optB88-vdW//r2SCAN+rVV10 run on bare copper(111), tricarbonyl(trimethylenemethane)ruthenium adsorbed on a full inhibitor layer of iodoethane (bound by EtI → C2H5* + I*; 2.7 per nm²), 1.48 nm² supercell (remark: not checked against measurements) finished: molecular adsorption energy, E(surface + molecule) − E(surface) − E(molecule) = -0.53 eV
ωB97M-V//r2SCAN+rVV10 run on amorphous TiO2 with 4.1 OH per nm², reaction Hf(MeCp)2Me(OMe) → Hf(MeCp)2(OMe)* + Me* (Hf(MeCp)2Me(OMe) = methoxo(methyl)bis(methylcyclopentadienyl)hafnium), 1.46 nm² cell (remark: not checked against measurements; one patch of a glass that a learned potential made) finished: E(adsorbed products) − E(separated reactants), with the surface annealed = -1.60 eV